First-principles data

According to RPBE//rev-vdW-DF2, adsorbed CCN on Rh(211) (remark: the same calculation in rev-vdW-DF2 missed its lab check) has a formation energy relative to CH4(g), NH3(g) and H2(g) of 4.26 eV.
At the DD-PBE0 level, an interstitial N2 molecule in amorphous Ga2O3 (Fermi level at the conduction band minimum, against N2 gas) (remark: a learned potential made the glass; not checked against measurements; without dispersion) shows a site-to-site standard deviation of the formation energy E_f in the 0 charge state (sites beside voids) of 0.59 eV.
At the r²SCAN on r²SCAN+rVV10 geometries level, 2H-MoS2 (P63/mmc) containing 2.3×10²¹ cm⁻³ substitutional Br_S defects (6.25% of S sites) (bulk layered host at its undoped r2SCAN+rVV10 lattice constants, regularly spaced neutral dopants, without spin-orbit effects) (remark: not checked against measurements; its carriers are neither clearly free nor bound) shows an energy of the conduction valley at K relative to the band edge (undoped host) of 0.064 eV and a change on doping in the energy of the conduction valley at K relative to the band edge of 0.185 eV.
At the r2SCAN level, a freestanding (111) thin film (t = 0.62 nm) of copper in Fm-3m, no. 225 (3-atomic-layer slab, ordered N adsorption on the top side at a coverage of 9 × 10¹⁴ atoms/cm², conduction along [10-1] at 300 K) (remark: not checked against measurements; the adsorbed layer is unstable against desorbing as molecules) shows a ballistic conductance per width G/W at -0.2 eV relative to the Fermi level of 5.32 G₀/nm, a ballistic conductance per width G/W at -0.1 eV relative to the Fermi level of 5.60 G₀/nm, a ballistic conductance per width G/W at +0.1 eV relative to the Fermi level of 4.80 G₀/nm and a ballistic conductance per width G/W at +0.2 eV relative to the Fermi level of 3.95 G₀/nm.
According to ωB97M-V//ωB97X-D3(BJ), the gas-phase dissociation Ru(O2CH)3⁻ → Ru(O2CH)2⁻ + O2CH (remark: not checked against measurements; a ground state's spin is unsure) has a dissociation energy D_0 of 4.30 eV.
At the LAK on r²SCAN geometries level, an O atom (neighbours Ga at 1.98 Å (which has 5 O), In at 2.19 Å (4 O), In at 2.21 Å (5 O), In at 2.23 Å (5 O); 2.47 Å from the defect) at an O vacancy holding two H (charge 0; as two H on metals; the missing O was bonded to 2 In and 1 Ga; nearest metals Ga at 1.8 Å, In at 2.3 Å, In at 2.4 Å, Ga at 3.2 Å and Ga at 3.4 Å) in low-density a-InGaZnO4 (ρ = 5.24 g/cm³) (remark: such values missed their lab check; a learned potential made the glass) shows a C_Q(¹⁷O) of 1.10 MHz and a quadrupolar asymmetry parameter ηQ of 0.82.
According to r²SCAN+rVV10, free-standing graphene with a divacancy whose 4 rim atoms are replaced by O (in a periodic sheet of 70 atoms) has a total spin moment Ms of 0.00 μB, a radius of the widest straight channel through the sheet (to the nuclei) of 1.90 Å, an out-of-plane buckling of 0.00 Å and a largest displacement of an atom as the defect relaxes of 0.10 Å.
At the harmonic transition-state theory on optB88-vdW//rev-vdW-DF2 level, surface decomposition of Cu(C2H5)* to Cu(C2H4)* + H* on the Al termination of θ-CuAl2(001) (remark: the same calculation in rev-vdW-DF2 missed its lab check on barriers; the barrier may be too low, as DFT didn't follow the whole path) shows a base-10 logarithm of the forward reaction rate constant in s⁻¹ at 200 °C of 3.9, a base-10 logarithm of the forward reaction rate constant in s⁻¹ at 300 °C of 5.4, a base-10 logarithm of the forward reaction rate constant in s⁻¹ at 400 °C of 6.5 and a log10 of the reverse rate constant in s⁻¹ at 300 °C, per site at unit coverages of 6.6.
At the r2SCAN level, self-diffusion within the plane of the (10-12)[1-210] symmetric tilt grain boundary of Ti (hcp) (remark: this method missed its lab check; the host has moments that may be an artifact; not relaxed in its magnetic state) shows a vacancy migration barrier along [1-210] (Ti vacancy) of 0.49 eV and a vacancy migration barrier along [10-1-1] (Ti vacancy) of 0.66 eV.
According to r2SCAN, an extra Na atom in amorphous Na2Si2O5 (charge +1, mean over cells' lowest sites) (remark: a learned potential made the glass) has a Na Bader charge of 0.91 e and a total magnetization of 0 μB.
At the PBE0-D3(BJ) level, the gas-phase reaction Ir(hfac)(C2H4)2 → Ir(C2H4)2 + hfac (hfac: hexafluoroacetylacetonato) shows a reactant Ir-O distance to the leaving group of 2.048 Å, a sum of Wiberg-Mayer bond orders to the leaving ligand of 0.70, a net charge on the dissociating ligand in the undissociated reactant from Bader analysis of -0.66 e and a bond snapping energy (electronic, unrelaxed fragments) of 573 kJ mol⁻¹.
At the PBEsol on rescaled r²SCAN geometries level, an unsupported nanowire of diameter 0.47 nm with its axis along [110], made of nickel disilicide in Fm-3m, no. 225 (5 atoms per unit cell, composition Ni2Si3) (remark: this method missed its lab check on elements' work functions) shows a Φ of 4.59 eV.
At the scalar-relativistic CCSD(T) level, a single gas-phase pair of neutral Ni and Hg atoms (lowest unrestricted SCF solution located) (remark: unlike r2SCAN's) shows an excess of α over β electrons at an interatomic distance of 0.9 Å of 0.00.
According to r²SCAN-D4//ωB97X-D3(BJ), the dissociative attachment process e + IrO2F → F⁻ + IrO2 in the gas phase (remark: not checked against measurements) has an Eth (thermochemical, 0 K) of 1.14 eV.
According to r²SCAN on r²SCAN+rVV10 geometries, the reaction Si-H + HBr → Si-Br + H2 of one molecule with one Si-H bond in amorphous SiN:H containing 20 at.% hydrogen (modeled as Si44N62H26) (attack at Si bearing 1 H and 3 N, leaving H attached to 1 Si, one 1.48 Å bond chosen as representative) (remark: barely checked against measurements; the glass is a bond-switching model; probably about 0.2 eV too low, to judge by coupled cluster on molecules) has an ETS (vs. free gas + empty glass) of 2.14 eV and an E_act with respect to the molecule's most favorable state next to the bond of 1.37 eV.
At the CCSD(T)//ωB97X-D3(BJ) level, the gas-phase dissociative ionization e⁻ + IrF(CO)2 → Ir(CO)2 + F⁺ + 2 e⁻ (remark: not checked against measurements) shows an Eth (thermochemical, 0 K) of 22.05 eV.